DFT results

With DFT-r2SCAN, we obtain for tetragonal BaNiC2 (P4/mmm) a cell volume per atom of 21.2 Å³/atom.
With r2SCAN+U, we obtain for monoclinic ScGaTiO5 (P2_1/c) a cell volume per atom of 10.1 Å³/atom.
Calculations on Ca3Sb2As4 (C2/m) with r2SCAN+rVV10 yield a cell volume per atom of 25.5 Å³/atom.
Calculations on tetragonal BaCo4Pt2 (P4_2/mnm) with DFT-r2SCAN yield a cell volume per atom of 17.1 Å³/atom.
With r2SCAN+rVV10, we obtain for matlockite-type SrIF a cell volume per atom of 26.4 Å³/atom.
With DFT-r2SCAN, we obtain for Pd3InSi4 (P-1) a cell volume per atom of 17.2 Å³/atom.
With DFT-HSE06, we obtain for orthorhombic HgW6O18 (Pmc2_1) a cell volume per atom of 14.5 Å³/atom.
Calculations on HfSbSiSe6 (P-31m) with r2SCAN+rVV10 yield a cell volume per atom of 25.2 Å³/atom.
With DFT-r2SCAN, we obtain for monoclinic Fe2Ni2Ir (P2_1/m) a cell volume per atom of 12.2 Å³/atom.
Calculations on cubic Fe3CoRh4 (Im-3m) with DFT-r2SCAN yield a cell volume per atom of 13.3 Å³/atom.
With r2SCAN+rVV10, we obtain for orthorhombic BeAl2Sn2N4 (Pmn2_1) a cell volume per atom of 13.0 Å³/atom.
Calculations on orthorhombic V7Tc7Ni3Al4B14 (Amm2) (spin-paired calculation) with DFT-r2SCAN yield a cell volume per atom of 9.9 Å³/atom.
Calculations on monoclinic BiIr2O7 (C2/c) with r2SCAN+rVV10 yield a cell volume per atom of 12.0 Å³/atom.
Calculations on orthorhombic Zr2MoN3 (Cmcm) with DFT-r2SCAN yield a cell volume per atom of 11.3 Å³/atom.
Calculations on triclinic NiB8 (P-1) with DFT-r2SCAN yield a cell volume per atom of 7.4 Å³/atom.
Calculations on monoclinic MgRu (P2_1) with DFT-r2SCAN yield a cell volume per atom of 15.8 Å³/atom.